First-principles data

Within r²SCAN, orthorhombic Mg2Cd3S3Se2 (Imm2) is found to have an average electron effective mass of 0.19 m_e.

Within M06-SX, orthorhombic RbAsS3 (Immm) (remark: doubtful) is found to have an average electron effective mass of 1.38 m_e.

Within HSE06, chalcopyrite AgGaSe2 ([110], [001] shear strain component = +0.75%) is found to have an average electron effective mass of 0.12 m_e.

vacancy-ordered double perovskite Rb2SeBr6 (Fm-3m) was studied in r²SCAN, where its average electron effective mass equals 0.39 m_e.

Within TASK, PbMgZnSe3 (P3m1) is found to have an average electron effective mass of 0.84 m_e.

Within WC, cubic RbNaMnH6 (F-43m) is found to have an average electron effective mass of 2.32 m_e.

monoclinic MgWO4 (uniaxial [100] strain of +1.5%, laterally clamped) was studied in PBEsol, where its average electron effective mass equals 2.31 m_e.

Within HLE16, rhombohedral KNa2P (R3m) is found to have an average electron effective mass of 0.28 m_e.